{"formula": "ZnNi4La2Ge3", "sg": "P-4m2", "xc": "r²SCAN", "average Bader volume of La [Å3]": 20.6, "average Bader volume of Ni [Å3]": 14.9, "average Bader volume of Zn [Å3]": 14.4, "average Bader volume of Ge [Å3]": 18.3}
{"formula": "CrTi2", "sg": "Cmcm", "xc": "r²SCAN", "average Bader volume of Ti [Å3]": 14.3, "average Bader volume of Cr [Å3]": 20.6}
{"formula": "KEr(SeO4)2", "sg": "P-3", "xc": "r²SCAN", "average Bader volume of K [Å3]": 20.7, "average Bader volume of Er [Å3]": 12.8, "average Bader volume of Se [Å3]": 8.5, "average Bader volume of O [Å3]": 18.2}
{"formula": "Y4ZnIn3", "sg": "P4/mmm", "xc": "r²SCAN", "average Bader volume of Y [Å3]": 18.3, "average Bader volume of Zn [Å3]": 27.2, "average Bader volume of In [Å3]": 34.4}
{"formula": "In2RhLa6", "sg": "P-62m", "xc": "r²SCAN", "average Bader volume of La [Å3]": 29.5, "average Bader volume of Rh [Å3]": 30.1, "average Bader volume of In [Å3]": 40.4}
{"formula": "C10H6Cl6N2Zn", "sg": "P-4b2", "xc": "r²SCAN+rVV10", "average Bader volume of Zn [Å3]": 10.0, "average Bader volume of C [Å3]": 9.4, "average Bader volume of N [Å3]": 12.5, "average Bader volume of H [Å3]": 5.3, "average Bader volume of Cl [Å3]": 28.9}
{"formula": "Ti7Ga2", "sg": "P-3m1", "xc": "r²SCAN", "average Bader volume of Ti [Å3]": 14.7, "average Bader volume of Ga [Å3]": 22.7}
{"formula": "NaAgIn2S4", "sg": "I-4", "xc": "r²SCAN+rVV10", "average Bader volume of Na [Å3]": 9.8, "average Bader volume of Ag [Å3]": 23.7, "average Bader volume of In [Å3]": 19.2, "average Bader volume of S [Å3]": 32.5}
{"formula": "Y6SiP2Se3", "sg": "C2/m", "xc": "r²SCAN", "average Bader volume of Y [Å3]": 15.7, "average Bader volume of Si [Å3]": 33.2, "average Bader volume of P [Å3]": 31.1, "average Bader volume of Se [Å3]": 32.5}
{"formula": "PdFrF5", "sg": "Imma", "xc": "r²SCAN", "average Bader volume of Fr [Å3]": 37.2, "average Bader volume of Pd [Å3]": 10.7, "average Bader volume of F [Å3]": 15.8}
{"formula": "Pd2AsTe", "sg": "P-6m2", "xc": "r²SCAN", "average Bader volume of Pd [Å3]": 17.3, "average Bader volume of As [Å3]": 19.7, "average Bader volume of Te [Å3]": 24.4}
{"formula": "TaRhIrPt", "sg": "Pmmm", "xc": "r²SCAN", "average Bader volume of Ta [Å3]": 11.7, "average Bader volume of Rh [Å3]": 14.5, "average Bader volume of Ir [Å3]": 16.8, "average Bader volume of Pt [Å3]": 16.7}
{"formula": "PbNaCsS2", "sg": "C2/m", "xc": "r²SCAN+rVV10", "average Bader volume of Cs [Å3]": 41.5, "average Bader volume of Na [Å3]": 9.1, "average Bader volume of Pb [Å3]": 32.7, "average Bader volume of S [Å3]": 38.9}
{"formula": "HfMgB4", "sg": "P6/mmm", "xc": "r²SCAN", "average Bader volume of Mg [Å3]": 5.0, "average Bader volume of Hf [Å3]": 11.3, "average Bader volume of B [Å3]": 10.7}
{"formula": "AgYTe2", "sg": "P2_1/c", "xc": "r²SCAN+rVV10", "average Bader volume of Ag [Å3]": 23.9, "average Bader volume of Y [Å3]": 16.3, "average Bader volume of Te [Å3]": 41.8}
{"formula": "Fe5Ti", "sg": "Cmmm", "xc": "r²SCAN", "average Bader volume of Ti [Å3]": 9.5, "average Bader volume of Fe [Å3]": 12.7}